crystal; symmetry; theory; remark; result
NiAg4; I4/mmm, No. 139; EAM (force field); without LO-TO splitting; highest optical phonon frequency at Γ 204 cm^-1
In2FeCo9N3; P-3m1; PBEsol+SOC; -; total magnetic moment per atom 0.85 Bohr magnetons per atom